{"formula": "LiO6Pb2Sc", "sg": "R3, No. 146", "case": "In dopant on a Pb site (InPb) (site 1 of 2), with 7.14% indium", "xc": "PBE0", "total magnetization of the cell [μB]": 1, "maximum atom-resolved spin moment [μB]": 0.235}
{"formula": "ordered Ta0.5Nb0.5W3", "sg": "P4/mmm, No. 123", "case": "Mo dopant on a Ta site (MoTa), substitution level 1/4", "xc": "r2SCAN+SOC", "energy of substitution [eV]": 0.24}
{"formula": "ordered Hf2.5Zr0.5C2N", "sg": "P3m1, No. 156", "case": "neutral C vacancy (VC) (site 3 of 4), relative to the pure elements, supercell of 48 atoms", "xc": "SCAN+rVV10", "remark": "doubtful: it includes the strain energy of another functional's geometry", "energy of formation [eV]": 2.00}
{"formula": "(100)-oriented O8Ti2VW surface", "sg": "Cmmm, No. 65", "case": "9.8 Å thin film", "xc": "PBEsol", "remark": "not the ground state", "net magnetization [μB/atom]": 0.22}
{"formula": "(10-10)-oriented AlAs3In2 surface", "sg": "P63mc, No. 186", "case": "3.6 Å thin film", "xc": "LDA", "E_vac − E_CBM [eV]": 3.65}
{"formula": "Co8In3Mn4Zn", "sg": "Pm-3m, No. 221", "xc": "PBEsol", "crystallographic density Dx [g/cc]": 9.286, "⟨dNN⟩ [Å]": 2.469, "unit-cell parameter a [Å]": 5.818, "mean bond length at the Zn site for 8-fold coordination [Å]": 2.418, "mean bond length at the In site for 8-fold coordination [Å]": 2.554}
{"formula": "V6PtNi", "sg": "Pm-3", "case": "Co substituting for Ni, 1 in 4", "xc": "LDA", "N(E) within ~0.4 eV of EF [states/eV per atom]": 1.290}
{"formula": "MgScS2", "sg": "R-3m", "case": "(11-20) surface, 10.8 Å film", "xc": "r2SCAN+D3(BJ)-ATM", "surface energy [J/m^2]": 1.27}